DFT results

Within HISS, a 2D form of Co1 Nb1 Te2 (space group Cmce) (2 monolayers) is found to have a computed VBM–CBM gap of 0.00 eV.

Within r2SCAN+SOC, the (010) surface plane of ordered Rb<sub>0.5</sub>K<sub>0.5</sub>N<sub>2</sub> (space group C2/m) (8.9 Å slab) is found to have a computed VBM–CBM gap of 0.00 eV.

Nb1 Si6 Ta1 W1 (space group Fmm2) was studied in PBEsol, where its computed VBM–CBM gap equals 0.00 eV.

Within HSE06, the (101) surface plane of Hf1 O2 (space group P4<sub>2</sub>/nmc) (11.7 Å slab) is found to have a computed VBM–CBM gap of 5.93 eV. In the lab, bulk Hf1 O2 (phase not stated) shows a band gap of 5.9 eV.

Within LDA, As1 N1 Sr2 Zn1 (space group P2<sub>1</sub>/m) is found to have a computed VBM–CBM gap of 0.63 eV.

A thin (100)-oriented layer of Fe5 Rh1 (approximately 13 Å thick, with Ni on the outermost Fe sites) was studied in HSE06, where its computed VBM–CBM gap equals 0.00 eV.

Within DD-r2SCANH, Br5 Rb1 S1 Ta1 Tl1 (space group Imm2) is found to have a computed VBM–CBM gap of 3.45 eV.

SrIrIn2 (space group Cmcm) was studied in SCAN+rVV10, where its computed VBM–CBM gap equals 0.00 eV.

Within r2SCAN+SOC, the (100) surface plane of Ag1 Au2 In1 (space group I-4m2) (10.2 Å slab) is found to have a computed VBM–CBM gap of 0.00 eV.

Within B3PW91, Ge3 S1 Se5 (space group P31m) is found to have a computed VBM–CBM gap of 0.99 eV.

Within PBEsol+DMFT, Ni1 Pt2 Ta1 (space group Pmmn) is found to have a computed VBM–CBM gap of 0.00 eV.

Within HISS, the (110) surface plane of Al1 Co2 Mo1 (space group P4/mmm) (7.6 Å slab) is found to have a computed VBM–CBM gap of 0.00 eV.

The (100) surface of MgZrSn (space group P4/nmm) (10.2 Å film) was studied in HSE12, where its computed VBM–CBM gap equals 0.00 eV.

Within rev-vdW-DF2, the (100) surface plane of Mo6 Ta1 Ti2 (space group C2/m) (7.7 Å slab) is found to have a computed VBM–CBM gap of 0.00 eV.

Within PBEsol+D3(BJ), the (100) surface of Ga2Al3P5 (space group C2) (12.9 Å film) is found to have a computed VBM–CBM gap of 0.49 eV.

The (110) surface plane of Al1 Au1 Ca1 Mg1 (space group C2/m) (8.1 Å slab) was studied in HSE12s, where its computed VBM–CBM gap equals 0.00 eV.